| formula | space group | system | functional | remark | result |
|---|---|---|---|---|---|
| Cu2ZnGeTeS3 | Cm | - | r2SCAN+rVV10 | - | mass per unit volume 5.03 g cm⁻³; decomposition energy ΔEd (compound minus competing phases) 50 meV per atom; cohesive energy Ec 3.65 eV per atom |
| Ca2Zn5Ge | P21/m | - | r2SCAN+rVV10 | - | rigidity modulus 41 GPa; elastic modulus (E) 101 GPa |
| Sc3As2S | Immm | - | r2SCAN | - | surface energy γ of the lowest-energy face in its most stable termination 0.69 J m⁻²; WF of the most easily formed facet in its most stable termination 3.44 eV |
| rhombohedral Lu-Fe-Al compound Lu2FeAl3 | R-3m, no. 166 | - | r2SCAN | - | magnetic moment 0.42 Bohr magnetons per atom |
| orthorhombic K2CuVSe4 (potassium copper vanadium selenide) | Fddd, no. 70 | - | r2SCAN | - | mass per unit volume 3.81 g cm⁻³; decomposition energy ΔEd (compound minus competing phases) -18 meV per atom; cohesive energy Ec 3.61 eV per atom |
| (3 3 1)-oriented cubic Hf-Ni-Rh compound Hf4NiRh surface | F-43m, no. 216 | spin polarization neglected | r2SCAN | - | surface formation energy 2.09 J m⁻² |
| CaGeO3 perovskite | Pnma, no. 62 | chlorine-for-oxygen substitution | a hydrogen-like model (on r2SCAN's band mass) | a hydrogen-like estimate | donor transition level below the conduction band minimum 0.02 eV; trap depth of the deepest defect level, relative to the nearest band edge 0.02 eV |
| rhombohedral Fe3Co3Si2 (iron cobalt silicide) | R3m, no. 160 | - | r2SCAN | - | E_f -0.38 eV per atom |
| PtAlSi | F-43m | - | r2SCAN | - | E_f -0.80 eV per atom |
| orthorhombic Y-Ga-Sn compound Y2GaSn | Amm2, no. 38 | - | r2SCAN+rVV10 | - | magnetic moment 0.00 Bohr magnetons per atom |
| Pd2PtBi | Pmma | - | MS2 | - | average volume per atom 17.0 Å³ per atom |
| monoclinic RbBaVS4 (rubidium barium vanadium sulfide) | P21/m, no. 11 | - | r2SCAN+rVV10 | - | mass per unit volume 3.39 g cm⁻³; decomposition energy ΔEd (compound minus competing phases) -16 meV per atom; cohesive energy Ec 4.53 eV per atom |